Calculated properties

- PtSSe in P2/m: DFT-r2SCAN DOS within ~0.4 eV of E_F 0.151 states/eV per atom
- hexagonal Mg2 Sc1 in P6_3/mmc, No. 194, neutral scandium vacancy, cell size N_atoms = 24: DFT-PBEsol DOS within ~0.4 eV of E_F 1.058 states/eV per atom
- In2NAs in R3m, Cd substituting for In (3-fold site), under -2% of biaxial strain in the (0001) plane (on the ordered crystal's own axes), 12.5% Cd: r²SCAN+SOC DOS within ~0.4 eV of E_F 0.158 states/eV per atom
- orthorhombic Ca2 Cu1 Ge1 in Amm2, No. 38: PBE+D3(BJ) DOS within ~0.4 eV of E_F 0.563 states/eV per atom